DFT results

crystal	symmetry	case	functional	frequency below which heat is carried (50%) [cm-1]	frequency below which heat is carried (90%) [cm-1]
CaCu3O4	Pm-3n	at 300 K	DFT-r2SCAN	92	231